| Formula | System | Method | Smallest bond length between Ni of the adsorbate and Al of the surface [Å] | Nearest-neighbor distance from adsorbate Ni to surface Ni [Å] |
|---|---|---|---|---|
| atomic Ni adsorbed on Al/Ni-terminated NiAl(110) precovered with 6.4 Al(CH3) per nm² | in-plane cell area 0.94 nm² | rev-vdW-DF2 | 2.31 | 2.62 |